First-principles data

compound, space group, case, theory, remark, Arrhenius activation energy of the b-axis net-transport diffusion coefficient (not the tracer one) of Si at 300 °C [eV], "lg D of Si parallel to b at 100 °C, mass-transport diffusivity rather than tracer diffusivity, D in cm² s⁻¹", "lg D of Si parallel to b at 300 °C, mass-transport diffusivity rather than tracer diffusivity, D in cm² s⁻¹", "lg D of Si parallel to b at 400 °C, mass-transport diffusivity rather than tracer diffusivity, D in cm² s⁻¹"
YSi, Cmcm, 0.2 at.% excess Si, PBEsol + transition-state theory with r²SCAN vibrations, the same calculation in r2SCAN missed its lab check on diffusion in compounds; a lower path may exist, 2.46, -37.9, -26.6, -23.3